Computed values

1. orthorhombic LuAsO₃ in Pnma, #62, neutral Lu vacancy defect: DFT (r2SCAN) ΔM_tot per vacancy 1 μ_B
2. Zn3(BO3)2 in Pnnm, neutral O vacancy: DFT (r2SCAN) ΔM_tot per vacancy 0.00 μ_B
3. tetragonal BePdSe₂ in P4₂/mmc, #131, neutral Se vacancy defect: DFT (r2SCAN) ΔM_tot per vacancy 0.19 μ_B
4. rhombohedral ordered Hg₀.₅Cd₁.₅Ta₂O₇ in R3̄m, #166, neutral O vacancy defect: hybrid DFT (HSE06) ΔM_tot per vacancy 0.00 μ_B
5. hexagonal Li₂MgHf₂N₄ in P6₃/mmc, #194, neutral N vacancy defect: DFT (r2SCAN) ΔM_tot per vacancy 0.00 μ_B
6. rhombohedral CaHfN₂ in R3̄m, #166, neutral N vacancy defect: DFT (r2SCAN) ΔM_tot per vacancy 0.00 μ_B
7. tetragonal ordered In₀.₅Al₀.₅Sb in P4̄m2, #115, neutral Al vacancy defect: r2SCAN+rVV10 ΔM_tot per vacancy 0.00 μ_B
8. orthorhombic YCoAl in Imma, #74, neutral Y vacancy defect: DFT (r2SCAN) ΔM_tot per vacancy 0.65 μ_B
9. orthorhombic BaCaYCuTeSe₃ in Cmc2₁, #36, neutral Te vacancy defect: r2SCAN+rVV10 ΔM_tot per vacancy 0.49 μ_B
10. Ba4Mo3Se7 in Fm-3m, neutral Se vacancy: DFT (r2SCAN) ΔM_tot per vacancy 0.00 μ_B
11. hexagonal Sr₃MgCdAs₂Se₂ in P6₃mc, #186, neutral Se vacancy defect: r2SCAN+rVV10 ΔM_tot per vacancy 0.00 μ_B
12. trigonal Zr₉C₂N₄ in P3̄c1, #165, neutral N vacancy defect: DFT (r2SCAN) ΔM_tot per vacancy 0.00 μ_B
13. orthorhombic BaPdS₂ in Cmcm, #63, neutral S vacancy defect: DFT (r2SCAN) ΔM_tot per vacancy 0.00 μ_B
14. monoclinic Zr₆C₅N in C2/m, #12, neutral N vacancy defect: DFT (r2SCAN) ΔM_tot per vacancy 0.00 μ_B
15. monoclinic Na₃Mg₂NbO₆ in C2/m, #12, neutral Nb vacancy defect: DFT (r2SCAN) ΔM_tot per vacancy 5 μ_B
16. tetragonal FeRh₂Zn in I4/mmm, #139, neutral Fe vacancy defect: DFT (r2SCAN) ΔM_tot per vacancy -2.88 μ_B